First-principles data

When bulk Ga0.5In0.5As (alloy, F-43m) is measured, the band gap is 0.75 eV. We ran HSEsol on the (110) chalcopyrite-ordered InGaAs₂ surface (12.5 Å film) and found that its calculated electronic band gap is 1.36 eV.
When a free-standing 2D crystal of NbWSSe₃ (space group Pmn2₁) (1 layer) is calculated with PET-OMat-S (machine-learned potential) (remark: doubtful: it includes the strain energy of another functional's geometry), the formation energy per atom is -0.77 eV atom⁻¹.
When NiS₆F₂ (space group C2/m) is calculated with rVV10 (remark: not the ground state), the cell parameter a is 8.408 Å, the length of lattice vector b is 10.81 Å, the lattice parameter c is 3.535 Å, the crystal density is 2.989 g/cc, the average distance from each atom to its closest neighbor is 2.110 Å and the angle β between the conventional lattice vectors a and c is 91.80 degrees.
When Sn-site In in Ca₃ZnAl₃Sn₂ (space group P31m) (1 in 12) is calculated with r2SCAN+D3(BJ)-ATM, the average DOS within approximately ±0.4 eV of the Fermi level is 0.319 states/eV per atom.